| Compound | Symmetry | Case | Functional | Remark | Result |
|---|---|---|---|---|---|
| hexagonal Ru (ruthenium) | P63/mmc, #194 | suspended (11-20)-oriented film, 1.76 nm in thickness,, conduction along [1-100] at 300 K, 13 atomic planes thick | RPBE on rescaled r²SCAN geometries | not checked against measurements; functionals differ widely on its moments | width-normalized ballistic conductance 16.9 G₀/nm; area-normalized ballistic conductance 0.734 ×10¹⁵ S/m²; ballistic conductance per unit area normalised by its bulk value 0.531; σ/σ_bulk (same constant τ) 0.241; majority-spin ballistic conductance fraction G_maj/(G_maj + G_min) 52 % |
| amorphous indium gallium zinc oxide with an atomic ratio of In:Ga:Zn = 1:2:1 | - | O atom (bonded to 1 In, 1 Ga and 2 Zn; 2.68 Å from the defect) at an O vacancy (charge +2; the missing O was bonded to 1 In, 1 Ga and 1 Zn; nearest metals Zn at 2.1 Å, Ga at 2.7 Å, In at 2.9 Å, Zn at 3.4 Å and Ga at 3.5 Å) | r²SCAN | not checked against measurements; a learned potential made the glass; includes a lasting rearrangement of the glass; without the cell's charged background, about 0.2 eV higher per unit of positive charge; with the core hole its sign may differ | O 1s XPS binding energy shift (initial-state approximation) referenced to the mean of all O sites in the defect-free film 0.12 eV; ΔEB(O 1s, initial state) with respect to the same site in the defect-free cell 0.32 eV |
| c-boron nitride | - | Zn interstitial | r²SCAN with HSE06 band edges | a lower state may be missing; the guest may have taken a host atom's site | ZPL energy for electron capture by the +1 charge state 3.00 eV; Franck–Condon shift for electron capture at charge +1 2.02 eV; average phonon energy for electron capture in charge state +1 59 meV; Huang–Rhys factor (lower bound) for electron capture in the +1 charge state 34.1; classical energy barrier to non-radiative electron capture by the defect in charge state +1 0.12 eV; emission linewidth at 300 K for electron capture by the +1 charge state 0.90 eV |
| aqueous cleavage of the Si-N bond of Si(OH)2-NH in the ring Si(OH)2NH(SiH2NH) (a cluster model of silicon nitride) by F⁻ | - | plus 3 explicit H2O, etchant conc. 1 M, proceeding associatively | PBE0-D3(BJ)/SMD//B3LYP-D4 | this method missed its lab check; ωB97M-V's Si-N barriers are far below those from measured etch rates | largest free energy barrier at 25 °C measured from the reactants or any preceding minimum 37.8 kJ/mol; log10 of the reaction rate per bond in 1/s from the Eyring equation at 25 °C with 1 M etchant 6.2 |
| perovskite SrTiO3 with 1 Ti replaced by Y and 1 O by F in a supercell of 8 formula units | - | most favorable arrangement found, cell and ions relaxed, space group P1, pseudo-cubic axes with a ≤ b ≤ c, monodomain fixed-strain response at 0 K | PBEsol | the same calculation in r2SCAN+rVV10 missed its lab check; the cell is polar, so this may be a frozen ferroelectric's response; omits the quantum motion that keeps real SrTiO3 non-polar | mean static relative permittivity 56.8; total (electronic + ionic) dielectric constant along a 67.3; b-axis static k value 57.7; static permittivity εc 45.2 |
| fluorinated MgO(111), with 13.1 bridging F per nm² | - | recoil ejection of F from the surface, single recoil event of 9.176 eV, outermost F knocked outward at 0° to the surface normal, 3 F-Mg bonds to the substrate, 0.91 nm² supercell at 0 K | r²SCAN molecular dynamics | the fragment may still share charge with the slab where its flight was stopped | maximum attractive force on the departing F atom 3.62 eV/Å; upward displacement of the F atom at maximum force 0.89 angstrom; emission angle with respect to the normal at the moment the fluorine escapes the surface 0 °; lateral translational energy of F upon detachment from the surface 0.00 eV; substrate kinetic energy as the fluorine atom escapes from the surface 0.33 eV; maximum displacement magnitude among slab atoms when the F recoil has just cleared the surface 0.20 angstrom |
| monoclinic (P21/c) Hf0.5Zr0.5O2 with Ba on 3.12% of the cation sites and compensating vacancies on 1.56% of the O sites | - | clamped to the polar phase's (001) plane at -1% biaxial strain, in its own lowest orientation, one quasi-random Zr16Hf15BaO63 cell | r²SCAN | not checked against measurements | min(apc, bpc, cpc) 5.004 angstrom; intermediate pseudo-cubic cell parameter 5.235 angstrom; long-axis lattice parameter of the pseudocubic cell 5.342 angstrom |
| gaseous RuF | - | name: ruthenium monofluoride | ωB97M-V//ωB97X-D3(BJ) | - | energy change of the cation on relaxation from the neutral geometry -0.11 eV |
| N2H4 adsorbed on bare Ir(111) | - | coverage 0.98 per nm², intact | RPBE | the same calculation in r2SCAN+rVV10 missed its lab check | electronic adsorption energy ΔE_ads, exothermic negative -0.72 eV |
| Al3Sc (scandium trialuminide) | - | (111) slab, L12 structure, unreconstructed | r²SCAN+rVV10 on rescaled PBEsol geometries | not checked against measurements | surface energy γ 1.53 J/m2 |
| monoclinic HfZrO4 (HZO) | Pc, #7 | complex of F at the O position and N at the O position, polar o-phase, Hf/Zr on alternating (001) planes, q = +2, at sites O (2 Hf at 2.04–2.13 Å, 1 Zr at 2.17 Å) and O (2 Zr at 2.04–2.16 Å, 1 Hf at 2.13 Å) | r²SCAN | - | atoms-in-molecules (AIM) charge of one hafnium atom 2.7 Å from the defect's center 2.67 e; atoms-in-molecules (AIM) charge of one hafnium atom 3.0 Å from the defect's center 2.68 e; mean Bader charge on 2 O atoms at 3.2 Å from the defect centre -1.33 e; atoms-in-molecules (AIM) charge of one oxygen atom 3.3 Å from the defect's center -1.32 e; atoms-in-molecules (AIM) charge of one hafnium atom 3.6 Å from the defect's center 2.64 e; mean Bader charge on 2 O atoms at 3.8 Å from the defect centre -1.33 e |
| gas-phase reaction Zn(N(CH3)2)(C2H5) → Zn(N(CH3)2) + C2H5 | - | - | ωB97M-V//PBE0-D3(BJ) | not checked against measurements | molar reaction enthalpy at 298 K 291.7 kJ/mol |
| Ne–Au pair (neutral atoms, isolated) | - | lowest electronic state found, classical scattering, repulsive part of the potential, vs. center-of-mass energy | scalar-relativistic PBE0 | not checked against measurements | diffusion cross-section Q⁽¹⁾ at E = 100 eV 3.54 Å²; diffusion cross-section Q⁽¹⁾ at E = 300 eV 2.14 Å²; diffusion cross-section Q⁽¹⁾ at E = 1000 eV 1.11 Å²; diffusion cross-section Q⁽¹⁾ at E = 3000 eV 0.548 Å² |
| bare monoclinic ZrO2(-111) | - | etch step *ZrBr + HBr(g) → *ZrBr-Br + H (on 1 O) (HBr splitting its H-Br bond; once the site has reacted with 1 HBr), 1.33 nm² cell | RPBE//r²SCAN+rVV10 | not checked against measurements | ΔE_ads before reaction (negative if bound) -0.18 eV |
| orthorhombic YWC2 | Pnma, #62 | r2SCAN cell and atomic positions, with c > a > b | LAK | - | ballistic conductance per unit area across the (001) plane 0.356 ×10¹⁵ S/m²; ballistic conductance per unit area across the (100) plane 0.244 ×10¹⁵ S/m²; ballistic conductance per unit area across the (010) plane 0.403 ×10¹⁵ S/m²; ballistic conductance per unit area across the (110) plane 0.372 ×10¹⁵ S/m²; ballistic conductance per unit area across the (101) plane 0.286 ×10¹⁵ S/m²; ballistic conductance per unit area across the (011) plane 0.396 ×10¹⁵ S/m² |
| diamond cubic Si | Fd-3m | interstitial Zn | DD-RSH-CAM | a lower state may be missing; a less sure level; this method missed its lab check | (+2/+1) charge transition level above the VBM 0.32 eV; (+2/+1) charge transition level below the CBM 0.76 eV |
| wurtzite gallium nitride | P63mc, #186 | Tc at the Ga position, ground-state configuration in each charge state | r²SCAN | not checked against measurements | lowest principal value of the defect elastic dipole, q = +2, Fermi energy at the valence-band maximum (expansion positive) 1.2 eV; elastic dipole tensor, middle principal component, q = +2, EF at VBM, positive if the defect expands the lattice 9.1 eV; P1 in the +2 charge state for EF = Ev (elastic dipole principal values ordered P1 ≥ P2 ≥ P3, positive for dilatation of the crystal) 9.1 eV |
| FeSi-type rhodium germanide | - | r2SCAN lattice parameters and atomic positions | r²SCAN + SOC | - | ⟨vF⟩ 3.50 ×10⁵ m/s |
| the aqueous cleavage of the In-N bond of InCl2(H2O)-NH2 (a cluster model of InN) by HCl | - | 3 further explicit waters, etchant at 1 mol/L, its parts already together, a path on which the metal first binds the new group | PBE0-D3(BJ)/SMD//B3LYP-D4 | this method missed its lab check; the metal has fewer neighbors than in many solids, so may react far more easily than its film; the metal may hold too few waters; ωB97M-V's barriers on metals are below measured ones | largest free energy barrier at 25 °C measured from the reactants or any preceding minimum 47.7 kJ/mol; lg(k/s⁻¹) per bond from Eyring theory at 25 °C and c(preassociated etchant) = 1 mol/L 4.4 |
| Q³ α-cristobalite SiO2(101) surface (4.9 SiOH nm⁻²) | - | band of the bend of OH bonded to Si (the lower in wavenumber of 2 such; one mode per cell) at the reacting site after the step O-SiH3* + H2O → O-SiH2(OH)* + H2 (earlier: SiH3(NiPr2) binds at O-H and loses NiPr2 as HNiPr2), cell area 1.6 nm² | rev-vdW-DF2 | not checked against measurements; the product may have lower forms | IR band intensity per simulation cell (electric field along the surface normal) 21 km/mol |
| fluorinated α-Al2O3(0001) with 15.3 F/nm² | - | reaction Al(NH3)2* + 3 F* → Al vacancy + AlF3(NH3)2(g) at a top Al atom (originally bonded to 3 O and 3 F), 1.37 nm² surface cell | r²SCAN+rVV10 | not checked against measurements | ΔE_des of the etch product 2.50 eV |
| non-crystalline Ga2O3 | - | O atom (bonded to 3 Ga at 1.82 to 2.28 Å), quenched, defect-free, sample ID 3 | r²SCAN | such values missed their lab check; a learned potential made the glass | ¹⁷O quadrupolar coupling constant C_Q 4.92 MHz; electric field gradient asymmetry parameter 0.60 |
| gaseous (hexafluoroacetylacetonato)(vinyltrimethylsilane)copper (Cu(hfac)(vtms)) | - | O atom (bonded to C and Cu; one of 2 alike), isolated, in vacuum | r²SCAN ΔSCF on r²SCAN+rVV10 geometries | its lab check passed, but lacked some of these elements | O 1s binding energy (referenced to the vacuum level, calibrated to one measured line) 538.16 eV; ΔEB(O 1s) relative to O bound to 2 H in H2O(g) -1.74 eV; initial-state contribution to the O 1s core-level shift relative to O bonded to 2 H in gas-phase H2O 0.97 eV; O 1s core-level shift minus its initial-state part, relative to O bonded to 2 H in gas-phase H2O -2.71 eV |
| aqueous cleavage of the Si-O bond of Si(OSi(OH)3)(OH)2-OSi(OH)3 (a cluster model of SiO2) by HF | - | plus 3 explicit H2O, etchant conc. 1 M, proceeding associatively | PBE0-D3(BJ)/SMD//B3LYP-D4 | this method missed its lab check | Gibbs free energy change from the separated reactants to the product complex at 25 °C -5.1 kJ/mol |